First-principles data

- low-density a-InGaZnO₄ model with ρ = 4.75 g·cm⁻³, O atom (bonded to 1 In and 2 Ga; 3.30 Å from the defect) at an O vacancy (charge +2; the missing O was bonded to 3 In and 1 Ga; nearest metals In at 2.0 Å, Ga at 2.2 Å, In at 2.4 Å, In at 2.8 Å and Zn at 3.5 Å): r²SCAN (remark: not checked against measurements; a learned potential made the glass; without the cell's charged background, about 0.2 eV higher per unit of positive charge; with the core hole its sign may differ) O 1s BE shift (initial state only) vs. mean O BE of the defect-free film -0.09 eV, O 1s binding energy shift without final-state effects, relative to the same atom in the absence of the defect 0.04 eV